Simulation summary

Within r²SCAN+rVV10, the reaction Si-O + NH3 → Si-NH2 + H-O of one molecule with one Si-O bond in a-SiO2 (normal density, bond-switching model) (one bond selected for low E_TS, r = 1.63 Å, CN(attacked Si) = 4 O, CN(leaving O) = 2 Si, θ(Si–O–Si) = 133°) (remark: the glass is a bond-switching model) is found to have a zero-point energy (ZPE) contribution to the transition state energy, referenced to the isolated molecule and the empty glass of 0.06 eV and a change in zero-point energy on reaction (from the free molecule and the empty glass) of 0.08 eV.